- bare (111)-oriented copper surface, ordered monolayer of the phosphonic acid C12H27O3P (R-PO(OH)2 → RPO3* + H2, R = dodecyl), coverage 3.64 molecules nm⁻², 1 per surface cell: optB88-vdW on rev-vdW-DF2 geometries (remark: not checked against measurements; noisy by about 0.05 eV) φ (uncoated substrate) 5.08 eV